Simulation summary

formula; symmetry; system; method; result
La3NiPt2ZnSn2; Amm2; -; DFT-r2SCAN; ΔHf -0.9 eV per atom
cubic Co₃Nb₃C; Fd3̄m, cubic; -; r²SCAN+SOC; μ_orb of Nb (spins ∥ a) -0.005 Bohr magnetons
monoclinic ordered In₀.₅Ga₀.₅F₂; C2/c, monoclinic; -; DFT-r2SCAN; "density of states effective mass for electrons 0.54 m_e; Nc at room temperature 9.8e+18 per cm³; spacing of the two lowest CBs 0.90 eV; hole effective mass mp* 1.0 m_e; hole DOS mass mdh 1.6 m_e; effective density of states in the valence band at room temperature 5.2e+19 per cm³"
monoclinic Ni₃La₄C₅; C2/m, monoclinic; -; DFT-r2SCAN; "elastic stiffness C44 26.1 GPa; elastic stiffness C55 62.4 GPa; elastic stiffness C66 21.8 GPa; elastic stiffness C15 -16.3 GPa; elastic stiffness C25 20.1 GPa; elastic stiffness C35 -3.1 GPa"
tetragonal Cu₂CaF₆; I4/mmm, tetragonal; -; DFT-r2SCAN; "density of states effective mass for electrons 4.2 m_e; Nc at room temperature 2.2e+20 per cm³; energy separation to the next conduction band of the same spin 0.24 eV; hole effective mass mp* 1.9 m_e; hole DOS mass mdh 6.2 m_e; effective density of states in the valence band at room temperature 3.8e+20 per cm³"
orthorhombic RuMn₅Ta₆; Immm, orthorhombic; -; DFT-r2SCAN; worst-axis resistivity scaling figure of merit ρ0 × λ 20.4 ×10⁻¹⁶ Ω m²
tetragonal ScSbO₄; I4₁md, tetragonal; -; DFT-r2SCAN; "in-plane electron effective mass m*ab 0.41 m_e; electron effective mass along the c axis 0.33 m_e"
monoclinic Y₂LaRb₃S₆; C2/m, monoclinic; -; r²SCAN+rVV10; ΔHf -2.2 eV per atom
monoclinic LaCa₂SrTe₄; P2/m, monoclinic; -; r²SCAN+rVV10; "interband imaginary permittivity ε″ at 3 eV 2.2; interband imaginary permittivity ε″ at 5 eV 6.9"
AuSiTe; C2/m; -; r²SCAN+rVV10; "mean Au Bader volume 25.6 Å³; mean Si Bader volume 14.3 Å³; mean Te Bader volume 32.5 Å³"
Y6Ru2Cu; Immm; 99Ru Mössbauer spectrum; DFT-r2SCAN; average Mössbauer isomer shift (IS) referenced to ruthenium metal 0.22 mm/s
tetragonal Ir₂RhY₃; P4/mmm, tetragonal; -; DFT-r2SCAN; iridium site moment 0.23 Bohr magnetons